First-principles data

crystal, case, method, remark, Bader charge of the reacting W atom at the transition state [e], Bader charge of the reacting N atom at the transition state [e], Bader charge of the reacting Mo atom at the transition state [e], Bader charge of the reacting F atom at the transition state [e]
clean (110) surface of tungsten, "reaction [C6H6N]* + MoF6 → F* + [C6H6N]MoF5* at a full inhibitor layer of aniline (bound by aniline → C6H6N* + ½ H2; 2.7 per nm²), 1.48 nm² supercell", r²SCAN+rVV10, an unconfirmed saddle, 0.44, -1.24, 2.61, -0.75